HSE06 gives the vacancy-F pair (V_N–F_O) in Si₂N₂O (Cmc2₁, No. 36) (remark: F_O–v_N(0) can rearrange into a lower defect; F_O–v_N can rearrange into a lower defect) a (0/2+) charge transition level above the VBM of 2.15 eV, a (0/2+) charge transition level below the CBM of 4.46 eV, an acceptor ionization energy (-/0) of 4.63 eV and a (-/0) charge transition level below the CBM of 1.98 eV.

r2SCAN gives the (0 1 0) surface of 6-MnP₄ (outermost layer MnP₄, subsurface MnP₂, from the bulk band edges) an ionisation energy of 4.98 eV.